Computed values

Crystal; Symmetry; Functional; Result
Gd3Sc3IrPd2; P-62m; PBE; net magnetic moment μ 2.56 μB/atom
Be-doped GaAs (10^20.6 cm⁻³) grown at 1000 °C with an anion share of 0.67; -; HSE (33% exact exchange) defect energies in mass action; log₁₀ of the free-hole density nh in cm⁻³ 20.45